DFT results

Ca12CoMn3O48Zr16 (P1)
functional: r2SCAN
shear modulus: 56 GPa
Young's modulus: 147 GPa

famatinite-type AsCu3Se4(102) slab
functional: r2SCAN
work function: 5.4 eV